Compound; Case; Functional; Remark; Result
aqueous cleavage of the Si-H bond of Si(SiH3)(CH3)(OH)-H (a cluster model of silicon with carbon) by OH⁻; 3 further explicit waters, etchant at 1 mol/L, associative path; ωB97M-V/SMD//B3LYP-D4; this method missed its lab check; "free energy of activation ΔG_act (25 °C, max. rise from reactants or any prior minimum) 53.6 kJ mol⁻¹; lg(k/s⁻¹) per bond from Eyring theory at 25 °C and c(etchant) = 1 mol/L 3.4; log10 k_Eyring (second order, per bond, k in L mol⁻¹ s⁻¹, dilute limit, 25 °C) 4.6"
Ruddlesden-Popper-type Sr3Sn2O7; stress-free, space group Cmc21, the ideal Ruddlesden-Popper cell's axes a ≤ b; PBEsol on r2SCAN+rVV10 geometries; this method missed its lab check; "optical dielectric constant ε_opt (E ∥ a) 4.15; optical dielectric constant along the b axis 4.15; electronic (ion-clamped) permittivity along c 4.14"
gas-phase reaction SbF2 → SbF + F; -; a collision-limit estimate on ωB97M(2)//PBE0-D3(BJ); not checked against measurements; "log10 of the upper-bound first-order rate constant (s⁻¹) in the high-pressure limit at 200 °C -32.7; log10 of the upper-bound first-order rate constant (s⁻¹) in the high-pressure limit at 300 °C -24.2; log10 of the upper-bound first-order rate constant (s⁻¹) in the high-pressure limit at 400 °C -18.3"
free pair of neutral carbon and tantalum atoms; lowest electronic state found, relative to the separate atoms; scalar-relativistic MP2; not checked against measurements; "pair interaction energy at an interatomic distance of 0.5 Å 663.2 eV; pair interaction energy at an interatomic distance of 0.6 Å 368.1 eV; pair interaction energy at an interatomic distance of 0.7 Å 209.5 eV"